First-principles data

According to DFT-r2SCAN, PdZrF6 (R-3, rhombohedral) has a formation energy of -3.02 eV per atom.

At the DFT-r2SCAN level, Cu7Ge3 (C2/m, monoclinic) shows a formation energy of 0.09 eV per atom.

At the r²SCAN+rVV10 level, Li2Ga2TeS3 (C2, monoclinic) shows a formation energy of -1.05 eV per atom.

According to DFT-HSE06, monoclinic strontium zinc tungstate has a formation energy of -2.50 eV per atom.

According to DFT-r2SCAN, NdCuAg (C2/m, monoclinic) has a formation energy of -0.24 eV per atom.

According to r²SCAN+rVV10, Ho4OsGe (Pnma, orthorhombic) has a formation energy of -0.57 eV per atom.

According to DFT-r2SCAN, KMgAs (P4/nmm, tetragonal) has a formation energy of -0.86 eV per atom.

At the DFT-r2SCAN level, Hf14ZrNbO32 (P1) shows a formation energy of -3.73 eV per atom.

According to DFT-r2SCAN, LaMg2Si2 (P4/mmm) has a formation energy of -0.53 eV per atom.

According to DFT-r2SCAN, Ti35Re (P-6m2, hexagonal) has a formation energy of 0.03 eV per atom.

At the DFT-r2SCAN level, Mg3TeO6 (R3) shows a formation energy of -2.33 eV per atom.

At the DFT-r2SCAN level, CuGa2AsTe2 (I-4m2) shows a formation energy of -0.36 eV per atom.

At the r²SCAN+rVV10 level, U2PdC2 (I4/mmm, tetragonal) shows a formation energy of -0.31 eV per atom.

At the DFT-r2SCAN level, AuZnAl (Fddd, orthorhombic) shows a formation energy of -0.31 eV per atom.

According to DFT-r2SCAN, NaBa4Al2B8O18Br3 (P42nm) has a formation energy of -2.86 eV per atom.

At the BEEF-vdW level, LaMg11Hg (C2/m, monoclinic) shows a formation energy of -0.08 eV per atom.

According to r²SCAN+rVV10, beta-molybdenum diboride has a formation energy of -0.46 eV per atom. As measured, MoB2 (hexagonal, P6/mmm) has a formation enthalpy of -0.333 eV/atom (298 K).

According to r²SCANh, Mg5SeS4 (I4/mmm, tetragonal) has a formation energy of -1.66 eV per atom.

At the r²SCAN+U level, double perovskite Ca2FeWO6 (P21/c) shows a formation energy of -2.68 eV per atom.

According to DFT-r2SCAN, magnesia (Fm-3m, cubic) (spin-paired calculation) has a formation energy of -2.97 eV per atom. Experimentally, MgO (periclase, Fm-3m) has a formation enthalpy of -143.84 kcal/mol.

At the DFT-r2SCAN level, Ni6SnSb (Pmm2, orthorhombic) shows a formation energy of -0.11 eV per atom.

According to r²SCAN+rVV10, Y7Bi4 (C2/m, monoclinic) has a formation energy of -0.82 eV per atom.

At the r²SCAN+U level, manganese aluminum oxide spinel (Fd-3m, cubic) shows a formation energy of -3.02 eV per atom. As measured, it has a formation enthalpy of -501.4 kcal/mol (spinel, 298 K).

At the DFT-r2SCAN level, Ba8Sr23VO32 (P4/mmm, tetragonal) shows a formation energy of -2.83 eV per atom.

At the DFT-HSE06 level, SrCa3O4 (R-3m, rhombohedral) shows a formation energy of -2.92 eV per atom.

At the DFT-r2SCAN level, HfTaSi (Fmmm, orthorhombic) shows a formation energy of -0.70 eV per atom.

According to DFT-r2SCAN, PZT 75/25 (Pm, monoclinic) has a formation energy of -2.66 eV per atom.

At the r²SCAN+rVV10 level, Ag24RuP7Te32 (Cm) shows a formation energy of 0.04 eV per atom.

According to DFT-r2SCAN, Cu2HfGa (Fm-3m) has a formation energy of -0.29 eV per atom.

At the DFT-r2SCAN level, RuAsSe (P21/c, monoclinic) shows a formation energy of -0.48 eV per atom.

At the DFT-HSE06 level, Cu2SiO3 (Cmc21, orthorhombic) shows a formation energy of -1.59 eV per atom.

According to r²SCAN+rVV10, LaTe3 (Cmcm) has a formation energy of -1.25 eV per atom.